Calculated properties

Compound & Space group & System & Theory & Remark & Result \\
\hline
Sr$_{2}$Zn$_{6}$Ga$_{3}$ & - & (10-10)-oriented film, ca. 13 Å thick, in the ordered crystal's own setting, outermost Ga sites occupied by Tl & PBEsol & - & mean distance to the closest neighbouring atom 2.677 Å; separation of the outermost nuclei along the surface normal 12.79 Å; nearest-neighbour separation between a substitutional atom and the host film 2.845 Å \\
Sc4SbS2 & Cmcm & - & r2SCAN & - & mean density of states in a window of roughly ±0.4 eV centred on E$_{F}$ 0.547 states/eV per atom; Hill shear modulus 47.70 GPa; polycrystalline Young's modulus (Hill) 121.9 GPa; Poisson's ratio (Voigt–Reuss–Hill average) 0.278; longitudinal sound speed in the polycrystalline material 6.038 km s⁻¹; shear sound speed (polycrystalline) 3.350 km s⁻¹ \\
cubic TaRuNi$_{4}$ & F-43m & neutral missing Ni atom, cell size N$_{atoms}$ = 24 & r2SCAN & - & average outward displacement of the defect's nearest neighbors -0.090 Å; largest atomic shift in the host crystal 0.109 Å \\
rhombohedral Ba$_{4}$Si$_{5}$Ge$_{3}$ & R3 & - & HSE06 & - & BaSi$_{2}$–BaGe$_{2}$ mixing energy (P4332 endmembers as reference) 7.93 meV per atom \\
trigonal HfNbCN & P3m1 & (11-20) surface plane, 7.8-Å-thick slab & PBEsol & - & vacuum work function 4.00 eV \\
Ru4Zn2GaGe & P4/mmm & - & LDA & - & mean density of states in a window of roughly ±0.4 eV centred on E$_{F}$ 1.005 states/eV per atom \\
Zr$_{2}$PtGe & - & (010)-oriented film, ca. 8 Å thick, in the ordered crystal's own setting, outermost Pt sites occupied by Pd & HISS & - & mean density of states in a window of roughly ±0.2 eV centred on E$_{F}$ 0.462 states/eV per atom \\
cubic Ir$_{4}$Cu$_{3}$O$_{12}$ & Im-3 & - & PBEsol+DMFT & - & max. long-lived d moment (PM state) 0.036 Bohr magnetons; largest equal-time local magnetic moment of any d shell 0.331 Bohr magnetons \\
rhombohedral Sr$_{2}$Rh$_{3}$Pt & R-3m & neutral Rh-on-Pt antisite defect, pure-element reservoirs, 24-atom supercell & r2SCAN & - & defect formation energy 1.23 eV \\
rhombohedral TiHf$_{2}$NbC$_{4}$ & R3m & - & AM05 & doubtful: it includes the strain energy of another functional's geometry & ΔH$_{f}$ -0.91 eV/atom \\
Ca4YIn5 & P4/mmm & (110) surface, 5.4 Å film & HISS & doubtful: it includes the strain energy of another functional's geometry & surface formation energy 0.74 J/m² \\
cubic Ca$_{3}$GaO & Pm-3m & Pb incorporated on the Ga sublattice, 1/7 substitution & HSE06 & - & ΔE$_{sub}$ -1.17 eV \\
Li3NbO4 & I-43m & Sr substituting for Nb, 1 in 4 & PBEsol & - & net μ$_{spin}$ per cell 3 Bohr magnetons; max. atomic spin moment m$_{s}$ 0.549 Bohr magnetons \\
tetragonal Y$_{4}$Rh$_{3}$Au & P4/mmm & - & HSEsol & - & mean density of states in a window of roughly ±0.4 eV centred on E$_{F}$ 0.438 states/eV per atom \\
tetragonal TaCo$_{2}$Ni & I-4m2 & (100) surface plane, 3.6-Å-thick slab & vdW-DF-cx & doubtful: it includes the strain energy of another functional's geometry & surface formation energy 3.35 J/m² \\
tetragonal YPt$_{3}$As & I4mm & (100) surface plane, 4.0-Å-thick slab & HSE06 & - & calculated energy band gap 0.00 eV \\
orthorhombic HfZr$_{5}$In$_{6}$ & Immm & Ta incorporated on the Zr sublattice (site 3 of 3), 1/15 substitution & HSE06 & - & mean density of states in a window of roughly ±0.4 eV centred on E$_{F}$ 0.475 states/eV per atom \\
orthorhombic BaY$_{2}$NiO$_{5}$ & Immm & (100) surface plane, 5.6-Å-thick slab & HSE06 & not the ground state & ionisation energy 4.75 eV \\
triclinic Ta$_{2}$Mo$_{9}$ & P-1 & - & r²SCAN+D3(BJ)-ATM+SOC & - & mean density of states in a window of roughly ±0.4 eV centred on E$_{F}$ 0.470 states/eV per atom \\
monoclinic TiMo$_{3}$S$_{7}$Se & Pm & neutral S-on-Mo antisite defect (next to 5 S and 1 Se), pure-element reservoirs, 24-atom supercell & r²SCAN+D3(BJ) & - & defect formation energy 5.78 eV \\
monoclinic InSiS$_{3}$ & C2/m & 2D sheet, 2-layer & PBEsol+D3(BJ) & - & calculated minimum vertical band gap 1.425 eV \\
Ga2Al5As7 & Imm2 & neutral O interstitial, 28-atom cell, from the pure elements & SevenNet-l3i5 (machine-learned potential) & - & defect formation energy -1.38 eV \\
Hf2NbVN4 & Cm & - & r2SCAN & - & mean density of states in a window of roughly ±0.4 eV centred on E$_{F}$ 0.248 states/eV per atom \\
triclinic BaSiTe$_{3}$ & P-1 & (100) surface plane, 16.9-Å-thick slab & HSE06 & - & ionisation energy 5.10 eV \\
InGa4AlSb6 & Cm & neutral Sb vacancy (site 1 of 4), 36-atom cell, from the pure elements & r²SCAN+SOC & doubtful: it includes the strain energy of another functional's geometry & defect formation energy 2.70 eV \\
trigonal AgTlGeF$_{6}$ & P312 & O incorporated on the F sublattice, x_O = 16.7% & HSE06 & - & lattice parameter along the a axis 5.703 Å; unit-cell edge length c 5.828 Å; ⟨d$_{NN}$⟩ at the dopant site 1.806 Å; relative change in mean atomic volume -4.979 % \\
monoclinic HPbSeBr & C2/m & I incorporated on the Br sublattice, 1/6 substitution & HSE06 & - & calculated max. energy gap near E$_{F}$ 2.370 eV; calculated energy gap between occupied and unoccupied states 2.370 eV \\
tetragonal Ni$_{5}$AsTe$_{2}$ & I4/mmm & - & rMS-RPBEl & doubtful: it includes the strain energy of another functional's geometry & ΔH$_{f}$ -0.23 eV/atom \\
NaCr5Se8 & C2/m & neutral Se vacancy (site 1 of 4), 28-atom cell & LDA & - & net μ$_{spin}$ per cell 32 Bohr magnetons; max. atomic spin moment m$_{s}$ 3.769 Bohr magnetons \\
triclinic Sr$_{2}$ZrTaO$_{6}$ & P-1 & In incorporated on the Ta sublattice, 1/4 substitution & LDA & doubtful: it includes the strain energy of another functional's geometry & ΔE$_{sub}$ 2.47 eV \\
orthorhombic AgHS & Ama2 & (110) surface plane, 8.6-Å-thick slab & HSE06 & - & ionisation energy 6.10 eV \\
tetragonal Cu$_{8}$Ge & I4/mmm & (110) surface plane, 10.7-Å-thick slab & LDA & - & mean density of states in a window of roughly ±0.2 eV centred on E$_{F}$ 0.322 states/eV per atom \\